| Compound | Space group | System | Method | Result |
|---|---|---|---|---|
| HgZnSeTe | No. 1 | neutral missing Zn atom (next to 2 Se and 2 Te), 32-atom host supercell, chemical potentials taken from the elemental phases | r2SCAN | formation energy 2.77 eV |
| Mg7InSn2(1 0 0) | No. 139 | slab thickness = 7.2 Å | r2SCAN | mean distance to the nearest neighbour 2.958 Å; distance between the film's outermost nuclei 5.205 Å; shortest distance between two atoms 2.878 Å |
| BaMgAsF | P4/nmm | (100) surface, 10.9 Å film | r2SCAN | electron affinity 2.17 eV |
| ScRhGa5 | No. 123 | neutral missing Rh atom, periodic cell with 28 atoms | HSE06 | density of states within about 0.4 eV of the Fermi level 0.281 states/eV per atom |